r2SCAN+rVV10 run on Ca₂AuBi intermetallic [P4/mmm] finished: states at Fermi level with spin-orbit coupling = 0.35 per eV per atom
r²SCAN run on TiNb2Sn [P4/mmm] finished: states at Fermi level with spin-orbit coupling = 0.68 per eV per atom
r²SCAN run on La₂PdSn₂ intermetallic [C2/m] finished: states at Fermi level with spin-orbit coupling = 0.59 per eV per atom
r²SCAN run on Ca₇Sb₃O₂ [I4/mmm] finished: states at Fermi level with spin-orbit coupling = 0.30 per eV per atom